DFT results

Co8Al (I4/mmm); DFT-r2SCAN; largest site-resolved magnetic moment: 1.84 Bohr magnetons; net magnetization: 1.61 T; absolute value of the spin polarization at E_F: 50 %; magnetic energy difference ΔE = E_other − E_FM (lowest-energy other order): 191 meV per magnetic atom
Ag3Ca3SiP2 (P-62m); DFT-r2SCAN; bulk modulus K: 72 GPa
Mo8OsSc15O48 (Fmm2); r²SCANh (remark: the magnetic order is undecided); largest site-resolved magnetic moment: 0.57 Bohr magnetons; net magnetization: 0.01 T
Mg4CuIn3 (P4/mmm), (103) surface; DFT-r2SCAN; E_vac − E_F: 3.86 eV
SmAgAs2 (Pnma), (111) surface; DFT-r2SCAN; surface energy: 0.96 J/m^2
HgSiF6 (R-3); r²SCAN+rVV10; density: 5.93 g cm⁻³; energy relative to competing phases: -30 meV atom⁻¹; cohesive energy (E_coh): 4.14 eV atom⁻¹
InSb7P8O32 (P1), treated as non-magnetic; rev-vdW-DF2; formation enthalpy: -1.96 eV atom⁻¹
Pd2SrSb (Pnma); DFT-r2SCAN; cell volume per atom: 22.6 Å³/atom
ilmenite-type SnMnO3(01-12), on: anion; r²SCAN+U; adsorption energy of atomic hydrogen on a surface anion: -0.59 eV
CaSrGe (Pnma); DFT-HSE06; calculated band gap: 0.86 eV
NdHBr2 (P63/mmc); the RPA on parting layers (on PBEsol's orbitals, with r²SCAN+rVV10's spacing and relaxation); exfoliation energy in the random phase approximation: 10.9 meV/Å^2
Na3GdBr6 (P21/c), (100) surface; r²SCAN+rVV10; surface energy: 0.28 J/m^2
Sc2Nd2BaO7 (P42/mnm); r²SCAN+rVV10 (remark: 4f levels left out); calculated band gap: 4.10 eV
Pd2Sr3As3 (Cmcm); DFT-r2SCAN; elastic shear modulus: 33 GPa; Young's modulus E: 84 GPa
TaGe(210) (P213); DFT-PBEsol; surface energy: 2.26 J/m^2
SrIBr(201) (Pnma); r²SCAN+rVV10; surface energy: 0.37 J/m^2
AlMgLa3SrO8 (Amm2); r²SCAN, of the electrons alone, at long wavelengths; linear birefringence: 0.066; refractive index n: 2.062
MnZn5 (Cmmm); DFT-r2SCAN; elastic shear modulus: 44 GPa; Young's modulus E: 115 GPa
Ga2Zr (Cmmm); DFT-r2SCAN; bulk modulus K: 109 GPa
Nb24Hf8C31F (Pm-3m), treated as non-magnetic; DFT-r2SCAN; density: 9.04 g cm⁻³; cohesive energy (E_coh): 7.71 eV atom⁻¹; total DOS at the Fermi energy: 0.362 per eV per atom
Ba2Sc2Ge2O (I4/mmm); r²SCAN+rVV10; net magnetic moment μ: 0.00 Bohr magnetons per atom
MnK2Cl2F4 (I4/mmm); r²SCAN+U+rVV10 (remark: the magnetic order is undecided); largest site-resolved magnetic moment: 2.57 Bohr magnetons; net magnetization: 0.00 T; magnetic energy difference ΔE = E_other − E_FM (lowest-energy other order): 0.0 meV per magnetic atom
K3TaTe4 (Pnma); r²SCAN+rVV10 (remark: no self-trapped carrier was found); hole self-trapping energy: 0.00 eV
V2Mo2C3 (C2/m), (31-1) surface; DFT-r2SCAN; surface energy: 1.77 J/m^2
NiSeO4 (Cmcm); r²SCAN+U+rVV10; formation enthalpy: -0.97 eV atom⁻¹
Co2Fe8Si (R-3m); DFT-r2SCAN; density: 7.90 g cm⁻³; energy relative to competing phases: 16 meV atom⁻¹; cohesive energy (E_coh): 4.84 eV atom⁻¹; total DOS at the Fermi energy: 0.51 per eV per atom
Sc11Nb3O24 (P1), (12-1) surface; DFT-r2SCAN; semilocal electron affinity χ = E_vac − E_C: 3.31 eV; semilocal ionization energy: 7.03 eV
K3Na8Fe(NO3)2(SO4)6·6H2O (R-3); r²SCAN+U+rVV10; elastic shear modulus: 16 GPa; Young's modulus E: 42 GPa
RuGa2 (Fddd); DFT-r2SCAN; calculated band gap: 0.27 eV [measured: band gap 0.42 eV]
OsHf4Sr23O32 (Cmmm); DFT-r2SCAN; bulk modulus K: 95 GPa
C15 YIr2 (Fd-3m), (111) surface; r²SCAN+rVV10; surface energy: 2.47 J/m^2
GeSi3O8 (P3221); HSE06, of the electrons alone, at long wavelengths; refractive index n: 1.548; linear birefringence: 0.010